Computed values

formula; theory; remark; thermochemical threshold energy at 0 K [eV]
the gas-phase dissociative ionization e⁻ + SeOBr2 → SeBr2⁺ + O + 2 e⁻; B2GP-PLYP-D3(BJ)//ωB97X-D3(BJ); not checked against measurements; 12.42
the gas-phase dissociative electron attachment e⁻ + MoCp(CO)(NO) → Mo(CO)(NO) + Cp⁻; B2GP-PLYP-D3(BJ)//ωB97X-D3(BJ); "not checked against measurements; the double hybrid and the other functionals disagree; a ground state's spin is unsure; spin-contaminated"; 3.79